First-principles data

Task: estimate the r²SCAN on r²SCAN+rVV10 geometries result for a surface Cu atom (bonded to H and 8 Cu, and to Si of the adsorbate; 0.1 Å above the adsorbate-free surface's top heavy atom; one of 2 alike) beside intact adsorbed SiH4 on clean Cu(100) (θ = 0.99 nm⁻²) (remark: at best metastable, as a reacted form is lower).
Answer: Bader charge on Cu in the ground state 0.01 e and Bader charge on core-ionised Cu, counting the hole's positive charge 0.50 e